[HSE06 at r²SCAN's lattice] m-hafnium(IV) oxide, C_O–C_O, q = 0, at one 4-coordinate O site and one 3-coordinate O site, point group C1: C-C bond distance at the defect site = 1.383 Å
[r²SCAN] 4H-SiC (P63mc), interstitial C, 4H polytype, charge +2, Cs symmetry: C-C bond distance at the defect site = 1.266 Å, net μ_spin = 0 μ_B
[RPBE at r²SCAN's lattice] alpha-Al2O3 (R-3c), C on O's site next to C on O's site, charge +2, C1 symmetry: C-C bond distance at the defect site = 1.266 Å
[r²SCAN+rVV10] α-cristobalite SiO2(101) slab with single (Q3) silanols at a coverage of 4.9 nm⁻², C atom (in C7H9O2Si; bonded to 2 C and Si) of the adsorbed product of the step O-SiPh(OMe)2* + H2O → O-SiPh(OH)(OMe)* + MeOH (earlier: SiPh(OMe)3 binds at O-H and loses OMe as MeOH), surface concentration Γ = 0.61 nm⁻² (remark: the product may have lower forms): C-C bond distance = 1.40 Å, d(C–Si) = 1.84 Å, height above the topmost non-hydrogen atom of the adsorbate-free surface = 2.2 Å
[PBEsol at r²SCAN's lattice] beta-gallium sesquioxide (C2/m, No. 12), C_O–C_O, charge state +2, 3-fold coordinated O site, C1 symmetry: C-C bond distance at the defect site = 1.258 Å